Calculated properties

Compound, Symmetry, System, Functional, Remark, Result
Si2C3, I-4m2, +1.2% uniaxial strain along [001], CHGNet 0.3.0 (machine-learned potential), -, "energy relative to the unstrained cell 0.670 meV/atom; uniaxial stress, positive in tension 1.870 GPa"
Pb2BiNbO6, Amm2, -2% uniaxial strain along [001], DFT (PBE), -, "energy relative to the unstrained cell 0.631 meV/atom; uniaxial stress, positive in tension -0.348 GPa"
CuPt-ordered InGaP2, R3m, +1.5% biaxial strain in the (0001) plane, MACE-MPA-0+D3(BJ) (machine-learned potential), -, "energy relative to the unstrained cell 4.597 meV/atom; mean in-plane stress, positive in tension 2.078 GPa"
In3GaAs4, R3m, +1.6% biaxial strain in the (0001) plane, DFT (PBEsol), -, "energy relative to the unstrained cell 4.919 meV/atom; mean in-plane stress, positive in tension 1.793 GPa"
CdZn2O3, Cm, +2.25% shear strain between [100] and [010], r2SCAN meta-GGA, -, energy relative to the unstrained cell 0.555 meV/atom; shear stress 0.616 GPa
HfTi2Se6, -, "sheet, +2.4% uniaxial strain in its plane, at right angles to a shortest lattice vector, other dimensions held", DFT (PBEsol), -, "energy relative to the unstrained cell 3.979 meV/atom; uniaxial stress, positive in tension 1.615 N/m"
Co3Pd4Ni3, Cm, -2.4% uniaxial strain along [100], EAM (force field), -, "energy relative to the unstrained cell 1.855 meV/atom; uniaxial stress, positive in tension -1.836 GPa"
Ba2TiSnO6, P4/mmm, "+2% biaxial strain in the (001) plane, other dimensions held", AM05, -, "energy relative to the unstrained cell 10.96 meV/atom; mean in-plane stress, positive in tension 6.733 GPa"
SrY2Si2, P4mm, +2% uniaxial strain along [001], DFT (PBE), -, "energy relative to the unstrained cell 0.690 meV/atom; uniaxial stress, positive in tension 0.349 GPa"
Pd6GeSi2, P-62m, +0.5% uniaxial strain along [11-20], SevenNet-0 (machine-learned potential), -, "energy relative to the unstrained cell 0.047 meV/atom; uniaxial stress, positive in tension 0.184 GPa"
In7GaAs8, Pm, -1.5% biaxial strain in the (001) plane, DFT (PBE), -, "energy relative to the unstrained cell 4.429 meV/atom; mean in-plane stress, positive in tension -1.669 GPa"
4H-BaMnO3, P63/mmc, -1.5% biaxial strain in the (11-20) plane, PET-OMat-S (machine-learned potential), not the ground state, "energy relative to the unstrained cell 4.807 meV/atom; mean in-plane stress, positive in tension -3.955 GPa"
ScInSi2O7, C2, +3% uniaxial strain along [010], DFT-LDA, -, "energy relative to the unstrained cell 3.774 meV/atom; uniaxial stress, positive in tension 3.571 GPa"
rhombohedral Al4C3, R-3m, +2% uniaxial strain along [0001], MACE-MPA-0 (machine-learned potential), -, "energy relative to the unstrained cell 3.784 meV/atom; uniaxial stress, positive in tension 5.083 GPa"
SnGeSi4N8, Pm, +1.5% biaxial strain in the (001) plane, PET-MAD-S 1.6 (machine-learned potential), -, "energy relative to the unstrained cell 5.648 meV/atom; mean in-plane stress, positive in tension 5.233 GPa"
TlAlF4, P4/mmm, +1.5% uniaxial strain along [001], DFT (PBEsol), -, "energy relative to the unstrained cell 0.413 meV/atom; uniaxial stress, positive in tension 1.133 GPa"